| Compound | Space group | System | Method | Calculated largest E$_{g}$ near the Fermi energy [eV] | Calculated gap between the highest occupied and lowest unoccupied levels [eV] |
|---|---|---|---|---|---|
| monoclinic ScIn$_{2}$AlN$_{4}$ | P2/m, monoclinic | arsenic substitutional on nitrogen ($\mathrm{As_{N}}$) (next to 2 Al, 3 In and 1 Sc), 1 in every 16 substituted | HSE06 | 1.785 | 1.785 |